DFT results

crystal; symmetry; method; result
Ba2FeS5Sb; Pnma; r2SCAN+rVV10; "one-dimensional rms displacement of Ba atoms at 298 K 0.109 Å; one-dimensional rms displacement of Fe atoms at 298 K 0.101 Å; one-dimensional rms displacement of Sb atoms at 298 K 0.111 Å; one-dimensional rms displacement of S atoms at 298 K 0.112 Å"
CoCr3Mg2S8; R-3m; DFT-r2SCAN; "one-dimensional rms displacement of Mg atoms at 298 K 0.091 Å; one-dimensional rms displacement of Co atoms at 298 K 0.072 Å; one-dimensional rms displacement of Cr atoms at 298 K 0.077 Å; one-dimensional rms displacement of S atoms at 298 K 0.082 Å"